{"compound": "La2Pd3AgSb4", "space_group": "P-4m2", "method": "DFT-r2SCAN", "plasma frequency [eV]": 3.25, "root-mean-square Fermi velocity [×10⁵ m/s]": 5.00, "product of resistivity and mean free path [×10⁻¹⁶ Ω m²]": 25.7, "minimum plasma energy ħω_p [eV]": 2.93, "largest principal plasma frequency [eV]": 3.40, "ρλ product along the best axis [×10⁻¹⁶ Ω m²]": 23.5}
{"compound": "Sc3ZrRu2", "space_group": "P4/mmm, tetragonal", "method": "DFT-r2SCAN", "plasma frequency [eV]": 4.42, "root-mean-square Fermi velocity [×10⁵ m/s]": 4.20, "product of resistivity and mean free path [×10⁻¹⁶ Ω m²]": 11.6, "minimum plasma energy ħω_p [eV]": 3.16, "largest principal plasma frequency [eV]": 4.93, "ρλ product along the best axis [×10⁻¹⁶ Ω m²]": 9.68}